Calculated properties

According to DFT (PBEsol), Ca3NbVO8 (Cm) (remark: doubtful) has an average electron effective mass of 3.55 m_e.
At the HSE06 hybrid DFT level, a W dopant on a Ta site (W_Ta) in Ta2Ni3Zn (P63/mmc) (1 out of 12) (remark: doubtful: the cells may differ in a second way, such as a distortion that only some of them made, so their differences needn't come from the stated change) shows a DOS within ~0.4 eV of E_F of 0.657 states/eV per atom.
At the DFT (PBEsol) level, Hf2Sn (I4/mmm) shows a mean atomic volume of 21.2 Å³/atom.
At the DFT-LDA level, a neutral missing Se atom (v_Se) (site 2 of 3) in Ga4Se3S (Pmn21) (pure-element reservoirs, 32-atom supercell) shows an E_f of 2.82 eV.
According to DFT (PBEsol), the (010) surface of Ba2BiSbO6 (C2/m) (6.0 Å film) has an ionization potential of 5.24 eV.
At the DFT (PBEsol) level, Cd2HgSeTe2 (Cm) shows an incompressibility of 44 GPa.
As measured, SrSnO3 (Pnma) has an optical gap of 4.06 eV (perovskite). At the DD-r2SCANH level, orthorhombic SrSnO3 (Pnma) shows a calculated widest DOS gap near the Fermi level E_F of 4.729 eV and a calculated HOMO-LUMO gap of 4.729 eV.
According to DFT (PBEsol), a Li dopant on a Mg site (Li_Mg) (next to 6 Ga and 6 Mg) in Mg2Ga (P-62m) (1 out of 24) has a substitution energy E_sub of -0.35 eV.
At the HSE06 hybrid DFT level, neutral antisite W on the Te sublattice (W_Te) in a sheet of WSTe (pure-element reservoirs, 48-atom supercell) shows an E_f of 5.15 eV.
According to DFT (PBEsol), a neutral B interstitial defect (B_i) in Pt8PdCu2 (P-1) (pure-element reservoirs, 33-atom supercell) has an E_f of -0.27 eV.
According to HSE06 hybrid DFT, orthorhombic RuB2 has a DOS within ~0.2 eV of E_F of 0.124 states/eV per atom.
According to rSCAN, a Mo dopant on a Ta site (Mo_Ta) in KNaLaTaO5 (P4/nmm) (1 out of 4) has a total spin moment m_s of the cell of 1 μB and a max. atomic spin moment m_s of 0.802 μB.
According to vdW-DF3-opt2, a neutral missing Si atom (v_Si) (site 7 of 8) in Pt5Ni3Si8 (Pm) (32 atoms/cell) has a DOS within ~0.4 eV of E_F of 0.272 states/eV per atom.
At the HSE06 hybrid DFT level, a (100) slab of Ag2GeS2Te (Imm2) (6.2-Å-thick slab) shows an electron affinity (EA) of 4.28 eV.
At the HISS level, a neutral missing Ga atom (v_Ga) (site 1 of 2) in SrPd2Ga (R-3m) (48 atoms/cell) shows a DOS within ~0.4 eV of E_F of 0.329 states/eV per atom.
According to r2SCAN+D3(BJ), an atomically thin sheet of LiZnCl3 (C2/m) (1-layer) has a calculated electronic band gap of 5.48 eV.